DFT results

We ran DFT (r2SCAN) on an O atom (neighbours Zn at 1.98 Å (which has 4 O), Zn at 2.02 Å (4 O), In at 2.17 Å (5 O), In at 2.18 Å (6 O); 2.42 Å from the defect) at interstitial H (charge 0; as H on metal; nearest metals Zn at 1.8 Å, Zn at 1.8 Å, Zn at 3.4 Å, Zn at 3.4 Å and Ga at 3.5 Å) in amorphous InGaZnO4 of low density (5.53 g/cm³) (remark: a learned potential made the glass; this form is never the stable one in HSE06) and found that its s-like net spin within the atom's PAW radius is 0.005 electrons and its n<sub>p</sub>↑ − n<sub>p</sub>↓ within the atomic PAW sphere is 0.074 electrons. When a ligand-exchange intermediate for TiI4(g) + Al(CH3)2Cl(g) → TiClI3(g) + Al(CH3)2I(g) (singlet state, old and new bonds both present) is calculated with r²SCAN-D4//ωB97X-D3(BJ) (remark: not checked against measurements), the H − H(separated reactants) at 298 K is -33.6 kJ mol⁻¹. When Hf-Si divacancy in HfSi (Pnma) is calculated with RPBE (remark: not checked against measurements), the E<sub>bind</sub> for Si vacancy and Hf vacancy (energy released on pairing) is 0.56 eV. When Co on Zr's site in monoclinic ZrO2 (P21/c) (net spin 4 μB at charge -1 and 3 μB at charge -2) is calculated with HISS (remark: the host also self-traps holes; from an extrapolated curve; such barriers missed their lab check, and real ones can be far lower), the classical hole-capture energy barrier from the crossing of the configuration-coordinate curves, initial charge -2 is 0.43 eV. When a single Co adatom on Cu(100) with Sn in a quarter of its top layer is calculated with transition-state theory on r²SCAN+rVV10 (remark: not checked against measurements; the adatom is metastable, as it's lower once it enters or rearranges the surface; the added element's arrangement is assumed), the per-path rate constant for hopping in the lowest-barrier direction at 25 °C is 1700 s⁻¹, the per-path rate constant for hopping in the lowest-barrier direction at 100 °C is 130000 s⁻¹, the per-path rate constant for hopping in the lowest-barrier direction at 250 °C is 2e+07 s⁻¹ and the per-path rate constant for hopping in the lowest-barrier direction at 400 °C is 3.1e+08 s⁻¹. We ran transition-state theory on HSE06-D3(BJ)//r²SCAN+rVV10 on bis(ethylcyclopentadienyl)ruthenium adsorbed on a full inhibitor layer of acetic acid (bound by AcOH + NH2* → C2H3O2* + NH3; 4.3 per nm²) on NH<sub>2</sub>/NH-terminated amorphous Si<sub>3</sub>N<sub>4</sub> (4.3 NH<sub>2</sub>/nm², 4.3 NH/nm²) (supercell area of 1.16 nm²) (remark: not checked against measurements; one patch of a glass that a learned potential made; the slab has a lower form; with estimated vibrations) and found that its Arrhenius E<sub>a</sub> for molecular desorption at 250 °C is 0.69 eV, its log10 of the rate constant for non-dissociative desorption in s⁻¹ at 150 °C is 9.9, its log10 of the rate constant for non-dissociative desorption in s⁻¹ at 250 °C is 11.6 and its log10 of the rate constant for non-dissociative desorption in s⁻¹ at 350 °C is 12.6. We ran DFT-PBEsol on the band of the O-H stretch of weakly hydrogen-bonded OH bonded to Ga (5 modes per cell) on (0001) surface of GaN with three quarters of the outermost gallium atoms bonded to OH and the remainder to H<sub>2</sub>O (simulation cell of 1.0 nm²) (remark: not checked against measurements; the slab has an unscreened polarization field; rough, from few k-points) and found that its in-plane IR intensity per cell (x + y) is 1700 km/mol. When the electron-impact fragmentation of HfCl<sub>3</sub>(O<sub>2</sub>CH) gas into the cation HfCl<sub>2</sub>(O<sub>2</sub>CH)⁺ and the atomic anion Cl⁻ is calculated with B2GP-PLYP-D3(BJ)//ωB97X-D3(BJ) (remark: not checked against measurements), the 0 K thermochemical limit for the reaction is 8.35 eV. When the complex formed by an indium monovacancy and indium-site calcium in c-indium sesquioxide (in the most stable geometry along its diffusion pathway) is calculated with DFT (r2SCAN) (remark: the pair may not be bound; a rival form or path lies close; an unsure charge correction; not checked against measurements), the relaxation volume at charge -4, Fermi level at the top of the valence band is 16.1 Å3 and the V<sub>rel</sub> (q = -4, E<sub>F</sub> = CBM) is -5.5 Å3. We ran r²SCAN+rVV10 on the band of the rock of CH3 bonded to C (mixed with the rock of CH2 bonded to C and N; the 4th highest in wavenumber of 4 such; 2 modes per cell) at the reacting site after the step N-H* + Hf(NEtMe)4 → N-Hf(NEtMe)3* + HNEtMe on (101) surface of α-cristobalite SiO<sub>2</sub> with 4.9 NH<sub>2</sub> groups per nm² (simulation cell of 1.6 nm²) (remark: not checked against measurements; one of several forms of this termination; the product may have lower forms) and found that its surface-normal component of the infrared intensity per cell is 5.1 km/mol. When NF3 adsorbed on fluorinated monoclinic HfO2(-111), with 18.3 F per nm² (coverage 0.76 per nm², intact) is calculated with r²SCAN+rVV10 (remark: the surface is metastable, as it has a lower form), the distortion energy of the surface on adsorption is 0.03 eV, the E<sub>def</sub>(adsorbate) is 0.01 eV, the E<sub>int</sub> between the deformed adsorbate and surface is -0.38 eV, the nonlocal vdW term of the adsorption energy is -0.22 eV, the adsorption-induced change in zero-point energy is 0.03 eV and the largest harmonic wavenumber of the adsorbed species is 1068 cm-1. We ran r²SCAN on r²SCAN+rVV10 geometries on a surface Ir atom (bonded to H and 9 Ir, and to Al of the adsorbate; 1.1 Å below the adsorbate-free surface's top heavy atom) beside reacted AlHMe2 (split into CH3Al (on Ir and O), H (on Ir) and CH3 (on O)) on Ir(111) with one fcc-bound O atom per four top-layer Ir atoms (2×2 periodicity) (adsorption density 0.98 nm⁻²) (remark: other products may be lower) and found that its net Bader charge of the iridium atom in the ground state is -0.25 e and its Bader charge of Ir with the core hole (hole charge included) is -0.38 e.